Calculated properties

aqueous cleavage of the Ge-H bond of Ge(GeH3)3-H (a cluster model of germanium) by F⁻ with NH4⁺, 1 M pre-complexed etchant, +3 explicit H2O, direct reaction, no adduct formed by PBE0-D3(BJ)/SMD//B3LYP-D4 (remark: this method missed its lab check; ωB97M-V's barriers for Ge and SiGe are far above those from measured etch rates) => Gibbs energy barrier at 25 °C (largest rise from the reactants or any minimum reached first) 144.7 kJ/mol, log10 of the Eyring rate per bond in s⁻¹ (25 °C, 1 mol/L of preassociated etchant) -12.6
the aqueous cleavage of the Si-H bond of SiF3-H by HF2⁻ with NH4⁺, 3 further explicit waters, etchant at 1 mol/L, its parts already together, an alternative to the lowest path found, associative path by LC-ωPBE-D3(BJ)/SMD//B3LYP-D4 (remark: this method missed its lab check; rough, as a constrained structure stands in for a saddle) => Gibbs energy barrier at 25 °C (largest rise from the reactants or any minimum reached first) 33.5 kJ/mol
acid hydrolysis of the Hf–O bond in the HfO₂ cluster model Hf(OH)₃-OHf(OH)₃ by aqueous H₃O⁺, explicit solvation by 4 extra waters, 1 molar etchant, hydrolytic mechanism by ωB97M-V/C-PCM//B3LYP-D4 (remark: this method missed its lab check; the metal has fewer neighbors than in many solids, so may react far more easily than its film; the metal may hold too few waters; ωB97M-V's barriers on metals are below measured ones; forms with a further bridge, which can be much lower, were left out) => Gibbs energy barrier at 25 °C (largest rise from the reactants or any minimum reached first) 68.2 kJ/mol, log10 of the Eyring rate per bond in s⁻¹ (25 °C, 1 mol/L of etchant) 0.8
Si-H scission by F⁻ (aq., SiH(SiH₃)₂-H cluster for Si), no additional explicit waters, 1 M etchant, associative pathway by DLPNO-CCSD(T)/CBS//B3LYP-D4 plus ωB97M-V/SMD solvation (remark: this method missed its lab check; rough, as its top isn't a saddle; with so few waters the barrier may be far off) => Gibbs energy barrier at 25 °C (largest rise from the reactants or any minimum reached first) 86.0 kJ/mol, log10 of the Eyring rate per bond in s⁻¹ (25 °C, 1 mol/L of etchant) -2.3